Calculated properties

Task: estimate the r²SCAN result for a neutral O vacancy (next to 1 La and 3 Y) in LaYCN2O2 (P3m1) (28-atom cell, from the pure elements).
Answer: ΔE_f 6.9 eV

Task: estimate the HSE06 result for a neutral In antisite on the Al site (In_{Al}) (site 1 of 2) in rhombohedral ordered In0.5Al0.5Sb (R3m) (32 atoms per supercell, pure elements as reference) (remark: doubtful: it includes the strain energy of another functional's geometry).
Answer: ΔE_f 0.1 eV

Q: What does GGA-PBEsol give for the neutral Rh vacancy (V_{Rh}) (8-fold site) in tetragonal Al4NiRh2Ru (P4mm) (32 atoms per supercell, pure elements as reference)?
A: The ΔE_f is 2.5 eV.

Task: estimate the MACE-MPA-0 (machine-learned potential) result for the neutral Cd vacancy (V_{Cd}) in tetragonal Ga2CdO4 (P-42m) (28 atoms per supercell, pure elements as reference).
Answer: ΔE_f 4.6 eV